Calculated properties

Calculations on one impact of a neutral 50 eV Ar atom on free h-BN monolayer in vacuum (incident along the normal, aimed at a point 0.1 Å from the highest B atom, on a line that passes 0.10 Å from B at the top and 1.38 Å from N at the top, slab at 0 K, at the moment of the greatest force on the projectile) with r²SCAN molecular dynamics (remark: one trajectory, not a mean) yield a projectile force F_proj of 66.4 eV/Å, a projectile–nearest B distance of 1.22 Å, a projectile depth below the topmost host atom (negative if above) of -1.04 Å and a kinetic energy E_kin of the bombarding particle of 21.35 eV. Calculations on Ru at the Σ19 (331)[1-10] symmetric tilt grain boundary in fcc Cu (substituting for Cu, 0.9 solute atoms per nm²) with LAK + Landauer transport (remark: the same calculation in r2SCAN missed its lab check on pure metals' clean boundaries; may not be converged) yield a solute contribution to the specific grain boundary resistance of 0.128 fΩ m², a Sharvin-corrected specific resistance of 0.392 fΩ m², an average electron reflection coefficient of 31.1 % and an areal Landauer conductance of 0.7946 ×10¹⁵ S/m².